Zn at the Σ3 (112)[1-10] symmetric tilt grain boundary in fcc Cu, one solute atom per 0.63 nm² | GGA-PBEsol (remark: the same calculation in r2SCAN missed its lab check) | E_seg at the most favorable segregation site, relative to a substitutional site in bulk Cu (negative if bound): -0.07 eV
In segregant at the N-terminated Cu(111)/WC-type TaN(0001) coincidence interface, substituting on the most open Cu site, one solute atom per 0.66 nm², matched at 4:3 surface cells, rotated by 30°, TaN strained by -0.6% and -0.6% | r2SCAN meta-GGA (remark: not checked against measurements; an idealized interface, with no sites tried inside the TaN) | energy change on moving the solute from a substitutional site in bulk Cu to the segregation site: 0.01 eV